PBE gives a (010)-oriented film of Fe₃Co (~8 Å thick ({110} of the parent cubic lattice), outermost Co replaced by Cu) an average nearest-neighbor distance of 2.434 Å, an out-of-plane distance between the outermost atoms of 6.040 Å and a distance from a substituent to the closest unsubstituted atom of the slab of 2.484 Å.

PBE gives the (11-20) surface of Mg2SSe in P3m1 (4.1 Å film) an average nearest-neighbor distance of 2.452 Å, a slab thickness d between the centres of the outermost atoms of 2.596 Å and a minimum nearest-neighbour distance of 2.340 Å.

LDA predicts that the (100) surface of Li2FeNiO4 in I-4m2 (5.9 Å film) has an average nearest-neighbor distance of 1.881 Å, a slab thickness d between the centres of the outermost atoms of 4.207 Å and a minimum nearest-neighbour distance of 1.808 Å.

PBEsol predicts that the (100) monoclinic aluminum niobate surface (slab thickness = 17.4 Å) has an average nearest-neighbor distance of 1.860 Å, a slab thickness d between the centres of the outermost atoms of 15.99 Å and a minimum nearest-neighbour distance of 1.780 Å.

PBE+D3(BJ) predicts that a sheet of VS2 in P-3m1 (3 layers) has an average nearest-neighbor distance of 2.331 Å, an out-of-plane distance between the outermost atoms of 14.20 Å and an avg. interlayer spacing of 5.618 Å.

PBEsol predicts that the (001) surface of Hf2TiC3 in Immm (4.8 Å film) has an average nearest-neighbor distance of 2.187 Å, a slab thickness d between the centres of the outermost atoms of 3.016 Å and a minimum nearest-neighbour distance of 2.178 Å.

PBE+D3(BJ) predicts that a 2D sheet of HfZrS₄ in C2/m (2-layer stack) has an average nearest-neighbor distance of 2.545 Å, an out-of-plane distance between the outermost atoms of 8.685 Å and an avg. interlayer spacing of 5.765 Å.

PBE predicts that the (112̄0) InGa₂Al₂Sb₅ surface in R3m (slab thickness = 4.5 Å) has an average nearest-neighbor distance of 2.664 Å, a slab thickness d between the centres of the outermost atoms of 3.163 Å and a minimum nearest-neighbour distance of 2.639 Å.

rev-vdW-DF2 predicts that a 2D sheet of PbBrI in R3m (2-layer stack) has an average nearest-neighbor distance of 3.124 Å, an out-of-plane distance between the outermost atoms of 10.31 Å and an avg. interlayer spacing of 6.740 Å.

PBEsol predicts that the (112̄0) wurtzite cadmium sulphide surface in P6₃mc (slab thickness = 8.3 Å) has an average nearest-neighbor distance of 2.470 Å, a slab thickness d between the centres of the outermost atoms of 6.529 Å and a minimum nearest-neighbour distance of 2.444 Å.

PBEsol gives the (10-10) surface of delafossite CuScO2 in R-3m (3.7 Å film) an average nearest-neighbor distance of 1.859 Å, a slab thickness d between the centres of the outermost atoms of 3.473 Å and a minimum nearest-neighbour distance of 1.746 Å.

PBE gives the (100) Sc₂Ni₂Sn surface in P4/mbm (slab thickness = 7.1 Å) an average nearest-neighbor distance of 2.581 Å, a slab thickness d between the centres of the outermost atoms of 5.600 Å and a minimum nearest-neighbour distance of 2.488 Å.